When CuSbOTe (space group Pbcm, orthorhombic) is calculated with r²SCAN, the D(E_F) is 0.040 per eV per atom. When Ag3Zn7Al2 (space group P2/m, monoclinic) is calculated with r²SCAN, the average volume per atom is 16.0 A^3/atom. When Ti4Ir2N (space group Fd-3m, cubic) is calculated with r²SCAN, the avg. Bader charge (Ti) is 1.52 e, the avg. Bader charge (Ir) is -2.12 e and the avg. Bader charge (N) is -1.82 e. We ran r²SCAN on BaCa3Mg4 (space group P4/mmm, tetragonal) and found that its Ba-5d N(E_F) per eV per Ba atom is 1.51 and its Ca-3d N(E_F) per eV per Ca atom is 0.80. When ScFeRh2 (space group Fm-3m, cubic) is calculated with r²SCAN, the C11 is 265 GPa, the C12 is 130 GPa and the C44 is 80.4 GPa. When Na2CuPuCl8 (space group P-1, triclinic) is calculated with r2SCAN+rVV10, the saturation magnetization is 0.11 T. We ran r2SCAN+rVV10 on Ca2Sn3Bi3 (space group P-62m, hexagonal) and found that its mean imaginary part of the interband dielectric function from 800 to 2500 nm is 22. When Ti6IrN4 (space group Cmcm, orthorhombic) is calculated with r²SCAN, the imaginary part of the interband dielectric function at 0.5 eV is 79, the imaginary part of the interband dielectric function at 0.75 eV is 40, the imaginary part of the interband dielectric function at 1 eV is 35, the imaginary part of the interband dielectric function at 1.25 eV is 32, the imaginary part of the interband dielectric function at 1.5 eV is 27 and the imaginary part of the interband dielectric function at 2 eV is 19. We ran r²SCAN on BaCaZn2Sn2 (space group P-3m1, trigonal) (remark: metallic, and in good metals electrons carry most of the heat) and found that its carrier thermal conductivity LσT at 300 K calculated with PBEsol is 14 W/mK, its B/G is 1.30, its longitudinal wave speed c_L is 3.95 km s⁻¹, its sound velocity v_T (shear mode) is 2.43 km s⁻¹, its average elastic wave velocity v_m is 2.68 km s⁻¹, its Debye temperature (Θ_D) is 263 K and its κ_min is 0.53 W/mK. When Sr2Pd3Sb2 (space group P21/c, monoclinic) is calculated with r2SCAN+rVV10, the V_zz at the Sr nucleus is -2.92 ×10²¹ V/m², the EFG asymmetry (Sr) is 0.98, the absolute value of eQV_zz/h at the strontium nucleus is 21.5 MHz, the highest NQR transition frequency for Sr is 3.29 MHz, the V_zz at the Sb nucleus is 23.6 ×10²¹ V/m² and the EFG asymmetry (Sb) is 0.30. When Tl3Sc2VS6 (space group C2/m) is calculated with r²SCAN, the m_e* at 4° from [101] is 0.73 m₀, the electron effective mass along the b axis is 2.2 m₀ and the m_e* at 6° from [10−1] is 6.5 m₀. When KNaTlSb (space group F-43m) is calculated with HSE06, the computed smallest direct gap is 1.34 eV, the computed E_g^SOC is 0.08 eV and the computed smallest direct gap including spin–orbit coupling (SOC) is 1.11 eV.